DFT results

GGA-PBEsol gives Sb substituting for Ge (next to 1 Ge and 3 Sn) in SnSiGe2 (space group P3m1) (on 1 of 18 sublattice sites) a mean density of states in a window of roughly ±0.4 eV centred on E_F of 0.166 states/eV per atom.
rev-vdW-DF2 predicts that Te substituting for I in NbSbI (space group P-6m2) (12.5% Te doping) has a mean density of states in a window of roughly ±0.4 eV centred on E_F of 0.603 states/eV per atom.
GGA-PBE predicts that Ag substituting for Cu in AuCuSb2 (space group P-3m1) (on 1 of 9 sublattice sites) (remark: doubtful: the k-mesh, or the interpolation on it, may be too coarse) has a mean density of states in a window of roughly ±0.4 eV centred on E_F of 0.392 states/eV per atom.
r2SCAN+rVV10 gives Sc6VTe2 (space group P-62m) a mean density of states in a window of roughly ±0.4 eV centred on E_F of 0.666 states/eV per atom.
PBE+D3(BJ) predicts that Ta substituting for Nb (site 1 of 2) in Nb2WMoS8 (space group P3m1) (16.7% Ta) (remark: doubtful) has a mean density of states in a window of roughly ±0.4 eV centred on E_F of 0.346 states/eV per atom.
GGA-PBEsol predicts that LuZrPt3Au (space group Cm) has a mean density of states in a window of roughly ±0.4 eV centred on E_F of 0.472 states/eV per atom.
LDA predicts that Mo substituting for W in alpha-tungsten carbide (5.56% Mo doping) has a mean density of states in a window of roughly ±0.4 eV centred on E_F of 0.165 states/eV per atom.
LDA gives Hf2CN (space group P4/mmm) a mean density of states in a window of roughly ±0.4 eV centred on E_F of 0.220 states/eV per atom, a VRH shear modulus G of 211.2 GPa, a Hill Young's modulus E_H of 509.6 GPa, a mixing enthalpy with respect to Fm-3m HfC and Fm-3m HfN of -59.19 meV/atom, a Poisson's ratio from the Hill-averaged bulk and shear moduli of 0.206 and a polycrystalline longitudinal sound velocity of 6.441 km/s.
RPBE gives Ge substituting for As in AuCu2AsS4 (space group P-42m) (on 1 of 4 sublattice sites) (remark: doubtful) a mean density of states in a window of roughly ±0.4 eV centred on E_F of 0.428 states/eV per atom.
GGA-PBEsol gives a (010) slab of orthorhombic nickel germanide (space group Pnma) (slab thickness = 3.5 Å) a mean density of states in a window of roughly ±0.4 eV centred on E_F of 0.681 states/eV per atom.
PBE+D3(BJ) gives Br substituting for S in Hf2SSe2Te (space group P3m1) (biaxially strained by +1.2% in the ordered crystal's own (0001) plane, 1 out of 4) a mean density of states in a window of roughly ±0.4 eV centred on E_F of 0.261 states/eV per atom.
LDA gives P substituting for Si in Ge2SiC (space group R3m) (on 1 of 7 sublattice sites) a mean density of states in a window of roughly ±0.4 eV centred on E_F of 0.170 states/eV per atom.
GGA-PBE gives As substituting for Si (site 2 of 9) in GeSi9C2 (space group P3m1) (11.1% As doping) a mean density of states in a window of roughly ±0.4 eV centred on E_F of 0.217 states/eV per atom.
GGA-PBE predicts that a neutral missing Ti atom (next to 3 C and 3 N) in Ti2CN (space group R-3m) (32 atoms per supercell) has a mean density of states in a window of roughly ±0.4 eV centred on E_F of 0.265 states/eV per atom.
GFN1-xTB (tight binding) predicts that NbW3S7Se (space group P3m1) has a mean density of states in a window of roughly ±0.4 eV centred on E_F of 0.251 states/eV per atom.
GGA-PBEsol predicts that MnCuIn4 (space group I422) (remark: not the ground state) has a mean density of states in a window of roughly ±0.4 eV centred on E_F of 0.595 states/eV per atom, a spin polarization P close to the Fermi level of -18.98 % and a largest single-site spin moment (m_max) of 2.583 Bohr magnetons.